First-principles data

anatase-type ZrO2 (space group I41/amd) was studied in diffusion Monte Carlo on cohesion (with LDA's fixed nodes, against r²SCAN), where its correction by diffusion Monte Carlo to the cohesive energy equals 0.10 eV per atom.